DFT results

Crystal & Symmetry & Functional & Remark & Formation energy [eV per atom] \\
\hline
CdHgZn$_{4}$Te$_{6}$ & P3m1 & LAK & doubtful: it includes the strain energy of another functional's geometry & -0.47 \\